First-principles data

With HSE, we obtain for substitutional Al at the N site in an amorphous HfO₂ stack between TiN(111) electrodes with 5.2 extra O/nm² (electrode surface layer at interface 1, local coordination 6×Ti, areal concentration 8.6×10¹³ cm⁻²) (remark: one site in one model; the defect moves or rebonds away from this site; includes a wider rearrangement of the stack; run without spin; only its sign was checked against measurements) a shift of the electron barrier (positive if the effective work function rises) of 0.43 eV. Calculations on substitutional Nb at the Al site in an amorphous Al₂O₃ stack between Mo(110) electrodes with 6.2 extra O/nm² (2.1 Å from the electrode's outermost atomic layer at interface 1, bonded to 5 O, 8.9×10¹³ cm⁻²) with LAK (remark: one site in one model; only its sign was checked against measurements) yield a shift of the electron barrier (positive if the effective work function rises) of 0.09 eV.